Calculated properties

r2SCAN predicts that La3CoGa5 (P-62m) has a formation energy from the elements of -0.57 eV/atom.